DFT results

Crystal	Space group	System	Theory	On-site force constant of Ga (in any direction) [eV/Å²]
BN	F-43m	Ga on B's site, neutral	r²SCAN	38.2